{"formula": "SiH3Cl adsorbed on Si-terminated RhSi(011) (MnP type, axes b < a < c) carrying 15.2 preadsorbed F per nm²", "case": "surface cell area 1.58 nm²", "xc": "rev-vdW-DF2", "remark": "the surface itself rearranges; the layer rearranges into a lower form than its reference; an adsorbed state may be short-lived; the layer has a lower arrangement that the search missed; may include a further rebuilding of the surface; the layer is metastable", "adsorbate Si–H bond length [Å]": 1.49, "adsorbate Si–Cl bond length [Å]": 2.08}
{"formula": "SiH3Cl adsorbed on a PtSi(011) slab (axes b < a < c), Si-terminated and precovered with 15.8 Si per nm²", "case": "surface cell area 1.58 nm²", "xc": "rev-vdW-DF2", "remark": "the search may have missed a lower arrangement of the layer", "adsorbate Si–H bond length [Å]": 1.49, "adsorbate Si–Cl bond length [Å]": 2.08}
{"formula": "SiH4 adsorbed on Si-terminated TaSi2(10-12) precovered with 7.9 Br per nm²", "case": "1.53 nm² cell", "xc": "rev-vdW-DF2", "remark": "the surface itself rearranges; it may split as it lands; the layer has a lower arrangement that the search missed; may include a further rebuilding of the surface", "adsorbate Si–H bond length [Å]": 1.49}